First-principles data

Ge(100)-(2×1):H with one H per dimer atom, etch step (*Ge)2(*GeH)Ge(OH) + H2O(g) + H2O(g) → (*Ge)(*GeH)Ge(OH)2 + *GeH + H2O(g) (H2O breaking the Ge-Ge back bond, with a second H2O as the proton's relay), 1.28 nm² cell / HSE06-D3(BJ)//r²SCAN+rVV10 (remark: its k-points omit Γ, so the gap may be too wide) / vacuum-aligned lowest unoccupied level of the product slab, free of gaseous products -3.50 eV